{"formula": "orthorhombic ordered Zr0.5Ti0.5Si0.5Ge0.5Te", "sg": "Pmm2", "xc": "SOGGA", "volume [Å³ per atom]": 19.2}
{"formula": "Zr2Co2Cu", "sg": "P4/mbm", "xc": "r²SCAN+rVV10", "volume [Å³ per atom]": 15.2}
{"formula": "tetragonal CaMg2Au3 intermetallic", "sg": "P4/mmm", "xc": "PET-OMat-S (machine-learned potential)", "volume [Å³ per atom]": 20.0}
{"formula": "NbMoSi", "sg": "Pnma", "xc": "DFT-PBEsol", "volume [Å³ per atom]": 15.2}
{"formula": "monoclinic hafnium dichloride", "sg": "Cm", "xc": "rVV10", "remark": "doubtful", "volume [Å³ per atom]": 21.4}
{"formula": "La4Ni6Pt2SiGe7", "sg": "I-42m", "xc": "HISS", "volume [Å³ per atom]": 17.2}
{"formula": "rhombohedral rubidium scandium silver fluoride (Rb2ScAgF6)", "sg": "R-3", "xc": "BEEF-vdW", "volume [Å³ per atom]": 18.7}
{"formula": "orthorhombic ordered Zr3Al0.5Ga0.5N", "sg": "Amm2", "xc": "DFT-PBEsol", "volume [Å³ per atom]": 16.9}